Computed values

Calculations on a shorted MIM capacitor with a wurtzite Al0.67Sc0.33N(0001) dielectric and Pt(111) electrodes (8 cation planes thick, ordered alloy with zigzag chains of the rarer cation, fcc Pt strained to fit the film, abrupt single-domain model, polarized from bottom to top, with one N vacancy in the layer of cation plane 7 from the bottom, one per 55 Å², neutral cell) with RPBE on r²SCAN+rVV10 geometries (remark: not checked against measurements) yield an uncorrected vacancy formation energy referenced to N2 at 0 K of 2.86 eV.